Calculated properties

compound & system & theory & remark & Fermi level, counted upwards from the conduction band minimum, at which the ion takes two electrons and parts into a neutral O vacancy and a distant ion (charge +1) [eV] \\
\hline
substitutional fluorine impurity (F_O) in an amorphous oxide of In and Ga in the atomic ratio 3:1 & oxygen site, original nearest neighbors: Ga 1.91 Å, In 2.20 Å, In 2.21 Å, In 2.33 Å & DD-PBE0 & a learned potential made the glass; not checked against measurements; one site in one model; includes a lasting rearrangement of the glass & 0.70 \\